Calculated properties

We ran r²SCAN+rVV10 on La3As2S [#71] and found that its bulk elastic modulus is 76 GPa.
When orthorhombic perovskite CaCoO3 is calculated with r²SCAN+U, the bulk elastic modulus is 124 GPa.
We ran r²SCAN on Rh5Sb [Cmmm] and found that its bulk elastic modulus is 243 GPa.
When ErMo6Se8 [R-3] is calculated with r²SCAN, the bulk elastic modulus is 82 GPa.
We ran r²SCAN+U on LuVO3 [Pnma] and found that its bulk elastic modulus is 204 GPa.
When BaAu2F8 [#82] is calculated with r²SCAN, the bulk elastic modulus is 24 GPa.
We ran r²SCAN on Rh2MoO6 [#136] and found that its bulk elastic modulus is 252 GPa.
We ran r²SCAN on Sc12Ni6Al [#204] and found that its bulk elastic modulus is 82 GPa.
We ran r²SCAN on Pd7Al [#225] and found that its bulk elastic modulus is 186 GPa.
When ZrPd6Pt [P4/mmm] is calculated with r²SCAN, the bulk elastic modulus is 193 GPa.
We ran r²SCAN on half-Heusler MnPdSb and found that its bulk elastic modulus is 103 GPa.
When HfCoPtZn [#216] is calculated with r²SCAN, the bulk elastic modulus is 175 GPa.